Simulation summary

PET-OMat-S (machine-learned potential) run on HfCoAl5 [P4/mmm], neutral Al vacancy (11-fold site), 28-atom cell, from the pure elements finished: formation energy E_f = 1.93 eV
WC run on orthorhombic MgCdZn4Te6 [Pmm2], neutral Te_i defect, relative to the pure elements, supercell of 24 atoms (remark: doubtful: it includes the strain energy of another functional's geometry) finished: formation energy E_f = 1.85 eV
r2SCAN run on Sn3Ge7Si6 [Cm], neutral Si-on-Ge antisite (site 1 of 7), 48-atom cell, from the pure elements finished: formation energy E_f = 0.08 eV
HSE06 run on tetragonal CaIr2Zn4 [I4/mmm], neutral V_Ca defect, relative to the pure elements, supercell of 28 atoms (remark: doubtful: it includes the strain energy of another functional's geometry) finished: formation energy E_f = 0.36 eV
r²SCAN+D3(BJ) run on Ti5NbRu6 [Immm], neutral N interstitial, 24-atom cell, from the pure elements finished: formation energy E_f = -0.42 eV
HSE06 run on rhombohedral Ca2MnRh3 [R-3m], neutral V_Mn defect, relative to the pure elements, supercell of 36 atoms (remark: doubtful: it includes the strain energy of another functional's geometry) finished: formation energy E_f = 1.88 eV
HSE06 run on orthorhombic Ta5WMo6 [Immm], neutral W_Ta defect (site 3 of 3), relative to the pure elements, supercell of 24 atoms (remark: doubtful: it includes the strain energy of another functional's geometry) finished: formation energy E_f = 0.23 eV
r2SCAN run on monoclinic Ga7P2As5 [Cm], neutral As_P defect (site 2 of 2), relative to the pure elements, supercell of 28 atoms finished: formation energy E_f = 0.12 eV
r2SCAN run on trigonal BeCdSSe [P3m1], neutral Be_Cd defect, relative to the pure elements, supercell of 36 atoms finished: formation energy E_f = -0.80 eV
r2SCAN run on Hf2TaSe6, neutral Ta_Hf defect in a sheet, relative to the pure elements, supercell of 36 atoms finished: formation energy E_f = 1.83 eV
r²SCAN+rVV10 run on trigonal MnNiCl6 [P-31m], neutral H_i defect, relative to the pure elements, supercell of 24 atoms finished: formation energy E_f = -0.41 eV
SevenNet-0 (machine-learned potential) run on NaBiHf2O6 [C2/m], neutral Na-on-Hf antisite, 30-atom cell, from the pure elements finished: formation energy E_f = 7.75 eV